Calculated properties

ωB97X-D3(BJ) gives the gas-phase reaction SiCl3(CH2CH2CH3) + Si(NH2)(OSiH3)3 → SiCl2(NH2)(CH2CH2CH3) + SiCl(OSiH3)3 (second reactant: a molecular model of an amino group on oxide; surface modeled: silicon oxynitride) a reaction entropy at 298 K and 1 bar of 15.4 J/(mol K) and a zero-point contribution to the reaction enthalpy of -0.7 kJ/mol.
ωB97X-D3(BJ) gives the gas-phase reaction MoOF4 + cyclo[OSiH2OSiH2] → MoO(OSiH2OSiH2F)F3 (second reactant: a molecular model of a siloxane ring of two Si; surface modeled: silica) (remark: the new group bends back onto the metal, which a surface may not allow) a reaction entropy at 298 K and 1 bar of -143.3 J/(mol K) and a zero-point contribution to the reaction enthalpy of 5.2 kJ/mol.
ωB97X-D3(BJ) gives the gas-phase oxidative addition Ru(CH3)Cp(CO) + SiH4 → RuH(SiH3)(CH3)Cp(CO) (remark: the bond is only partly broken in the product) a reaction entropy at 298 K and 1 bar of -162.4 J/(mol K) and a zero-point contribution to the reaction enthalpy of 16.3 kJ/mol.
ωB97X-D3(BJ) predicts that the gas-phase reaction HCl + Si(OCH3)(OSiH3)3 → CH3OH + SiCl(OSiH3)3 (second reactant: a molecular model of a methoxy group; surface modeled: silica) has a reaction entropy at 298 K and 1 bar of 23.2 J/(mol K) and a zero-point contribution to the reaction enthalpy of 8.7 kJ/mol.
ωB97X-D3(BJ) predicts that the gas-phase reaction Hf(N(CH3)2)4 + cyclo[NHSiH2NHSiH2] → Hf(NHSiH2NHSiH2N(CH3)2)(N(CH3)2)3 (second reactant: a molecular model of a silazane ring of two Si; surface modeled: silicon nitride) (remark: the new group bends back onto the metal, which a surface may not allow; a structure keeps a stray imaginary mode; the bond is only partly broken in the product) has a reaction entropy at 298 K and 1 bar of -207.8 J/(mol K) and a zero-point contribution to the reaction enthalpy of 13.6 kJ/mol.
ωB97X-D3(BJ) predicts that the gas-phase oxidative addition RhH(CO)3 + HI → RhH2I(CO)3 (remark: the path may end in a higher isomer of the product) has a reaction entropy at 298 K and 1 bar of -152.2 J/(mol K) and a zero-point contribution to the reaction enthalpy of 14.3 kJ/mol.
ωB97X-D3(BJ) predicts that the gas-phase reaction WCl5 + SiH(NH2)3 → WHCl4 + SiCl(NH2)3 (second reactant: a molecular model of a hydride on nitride; surface modeled: silicon nitride) has a reaction entropy at 298 K and 1 bar of 20.3 J/(mol K) and a zero-point contribution to the reaction enthalpy of 0.8 kJ/mol.
ωB97X-D3(BJ) predicts that the gas-phase addition VOCl3 + CH3OH → V(CH3O)(OH)Cl3 has a reaction entropy at 298 K and 1 bar of -151.1 J/(mol K) and a zero-point contribution to the reaction enthalpy of 3.3 kJ/mol.
ωB97X-D3(BJ) gives the gas-phase reaction SiH2Cl2 + HN(CH3)2 → SiHCl2N(CH3)2 + H2 a reaction entropy at 298 K and 1 bar of -38.0 J/(mol K) and a zero-point contribution to the reaction enthalpy of -19.7 kJ/mol.
ωB97X-D3(BJ) gives the homogeneous gas reaction in which WOF4 and AlH3 swap ligands to yield WH(O)F3 and AlH2F a reaction entropy at 298 K and 1 bar of 29.0 J/(mol K) and a zero-point contribution to the reaction enthalpy of 5.8 kJ/mol.
ωB97X-D3(BJ) gives the gas-phase reaction HfCp2Cl2 + SiH(NH2)3 → HfHCp2Cl + SiCl(NH2)3 (second reactant: a molecular model of a hydride on nitride; surface modeled: silicon nitride) a reaction entropy at 298 K and 1 bar of 9.6 J/(mol K) and a zero-point contribution to the reaction enthalpy of -3.2 kJ/mol.
ωB97X-D3(BJ) gives the gas-phase protolysis NbCl5 + HN(CH3)2 → Nb(N(CH3)2)Cl4 + HCl a reaction entropy at 298 K and 1 bar of -7.4 J/(mol K) and a zero-point contribution to the reaction enthalpy of -12.8 kJ/mol.
ωB97X-D3(BJ) gives the gas-phase protolysis Ir(EtCp)(cod) + HI → Ir(cod)I + EtCpH (EtCpH: 1-ethylcyclopentadiene, cod: 1,5-cyclooctadiene) a reaction entropy at 298 K and 1 bar of 57.9 J/(mol K) and a zero-point contribution to the reaction enthalpy of 9.5 kJ/mol.
ωB97X-D3(BJ) predicts that the gas-phase reaction HfI4 + HOSiH2OSiH2OH → Hf(OSiH2OSiH2OH)I3 + HI (second reactant: a molecular model of a pair of neighbouring silanols; surface modeled: silica) (remark: the new group bends back onto the metal, which a surface may not allow) has a reaction entropy at 298 K and 1 bar of -36.9 J/(mol K) and a zero-point contribution to the reaction enthalpy of -10.1 kJ/mol.
ωB97X-D3(BJ) gives the gas-phase protolysis SiF4 + N2H4 → SiF3NHNH2 + HF a reaction entropy at 298 K and 1 bar of 3.9 J/(mol K) and a zero-point contribution to the reaction enthalpy of -8.9 kJ/mol.
ωB97X-D3(BJ) predicts that the gas-phase reaction IrH(CO)4 + N2H4 → Ir(NH2NH)(CO)4 + H2 (remark: a species has a lower, rearranged form) has a reaction entropy at 298 K and 1 bar of -35.4 J/(mol K) and a zero-point contribution to the reaction enthalpy of -21.8 kJ/mol.
ωB97X-D3(BJ) gives the gas-phase reaction Al(CH3)3 + Si(O)(OSiH3)3 → Al(CH2)(CH3)2 + Si(OH)(OSiH3)3 (second reactant: a molecular model of a non-bridging oxygen, which is an Si-O radical; surface modeled: silica) (remark: the pair has a much lower bound form, so the molecule may stay on the site instead) a reaction entropy at 298 K and 1 bar of -0.9 J/(mol K) and a zero-point contribution to the reaction enthalpy of -1.3 kJ/mol.
ωB97X-D3(BJ) predicts that the homogeneous gas reaction in which Ga(CH3)3 and SiH2Cl2 swap ligands to yield GaH(CH3)2 and SiHCl2CH3 has a reaction entropy at 298 K and 1 bar of 3.0 J/(mol K) and a zero-point contribution to the reaction enthalpy of -0.5 kJ/mol.
ωB97X-D3(BJ) predicts that the gas-phase reaction IrF6 + CH3OH → Ir(CH3O)F5 + HF has a reaction entropy at 298 K and 1 bar of 1.4 J/(mol K) and a zero-point contribution to the reaction enthalpy of -7.6 kJ/mol.
ωB97X-D3(BJ) predicts that the gas-phase reaction MoCl5 + cyclo[CH2SiH2CH2SiH2] → Mo(CH2SiH2CH2SiH2Cl)Cl4 (second reactant: a molecular model of a carbosilane ring of two Si; surface modeled: a low-k organosilicate) has a reaction entropy at 298 K and 1 bar of -165.2 J/(mol K) and a zero-point contribution to the reaction enthalpy of 7.8 kJ/mol.
ωB97X-D3(BJ) gives the homogeneous gas reaction in which MoO2Cl2 and AlI3 swap ligands to yield MoO2ClI and AlClI2 a reaction entropy at 298 K and 1 bar of 17.3 J/(mol K) and a zero-point contribution to the reaction enthalpy of -0.1 kJ/mol.
ωB97X-D3(BJ) predicts that the gas-phase oxidative addition Ru(C2H5)Cp(CO) + H2 → RuH2(C2H5)Cp(CO) (remark: a species has a lower, rearranged form) has a reaction entropy at 298 K and 1 bar of -114.3 J/(mol K) and a zero-point contribution to the reaction enthalpy of 22.2 kJ/mol.
ωB97X-D3(BJ) predicts that the gas-phase ligand exchange Cu(acac)2 + BH3 → CuH(acac) + BH2OC(CH3)(CHC(CH3)(O)) (acac: acetylacetonate) has a reaction entropy at 298 K and 1 bar of 32.5 J/(mol K) and a zero-point contribution to the reaction enthalpy of 11.2 kJ/mol.
ωB97X-D3(BJ) predicts that the abstraction reaction SiH2I2 + H → SiHI2 + H2 in the gas phase has a reaction entropy at 298 K and 1 bar of 25.3 J/(mol K) and a zero-point contribution to the reaction enthalpy of 2.2 kJ/mol.
ωB97X-D3(BJ) gives the gas-phase protolysis Zn(C2H5)2 + HCl → Zn(C2H5)Cl + C2H6 a reaction entropy at 298 K and 1 bar of -3.1 J/(mol K) and a zero-point contribution to the reaction enthalpy of 13.5 kJ/mol.
ωB97X-D3(BJ) predicts that the gas-phase reaction ZnCl2 + HI → ZnClI + HCl has a reaction entropy at 298 K and 1 bar of 3.7 J/(mol K) and a zero-point contribution to the reaction enthalpy of 2.3 kJ/mol.
ωB97X-D3(BJ) predicts that the gas-phase addition MoO2(acac)2 + H2 → MoH(O)(acac)2(OH) (acac: acetylacetonate) has a reaction entropy at 298 K and 1 bar of -117.4 J/(mol K) and a zero-point contribution to the reaction enthalpy of 26.8 kJ/mol.
ωB97X-D3(BJ) gives the gas-phase ligand exchange Al(CH3CH(CH3)O)(CH3)2 + AlCl3 → Al(CH3CH(CH3)O)(CH3)Cl + Al(CH3)Cl2 a reaction entropy at 298 K and 1 bar of -5.4 J/(mol K) and a zero-point contribution to the reaction enthalpy of 2.1 kJ/mol.
ωB97X-D3(BJ) (ωB97X-V for some structures) predicts that the gas-phase reaction Ru(C2H5)Cp(CO)2 + Si(OH)4 → Ru(OSi(OH)3)(C2H5)(CO)2 + CpH (second reactant: a molecular model of a silanol, in a model with no Si-H; surface modeled: silica) (remark: the new group bends back onto the metal, which a surface may not allow) has a reaction entropy at 298 K and 1 bar of -1.0 J/(mol K) and a zero-point contribution to the reaction enthalpy of -1.9 kJ/mol.
ωB97X-D3(BJ) gives the gas-phase reaction HF + Si(OH)3(Si(OH)3) → SiH(OH)3 + SiF(OH)3 (second reactant: a molecular model of an oxygen vacancy, which is an Si-Si bond; surface modeled: silica) a reaction entropy at 298 K and 1 bar of 41.8 J/(mol K) and a zero-point contribution to the reaction enthalpy of 1.8 kJ/mol.
ωB97X-D3(BJ) predicts that the gas-phase silylation SiH2Cl2 + SiH2Cl2 → SiH2ClSiHCl2 + HCl has a reaction entropy at 298 K and 1 bar of -2.9 J/(mol K) and a zero-point contribution to the reaction enthalpy of -7.0 kJ/mol.
ωB97X-D3(BJ) gives the gas-phase reaction MoH2Cp2 + B(OH)(OSiH3)2 → MoH(OB(OSiH3)2)Cp2 + H2 (second reactant: a molecular model of boron's hydroxyl; surface modeled: silica) a reaction entropy at 298 K and 1 bar of -65.8 J/(mol K) and a zero-point contribution to the reaction enthalpy of -17.9 kJ/mol.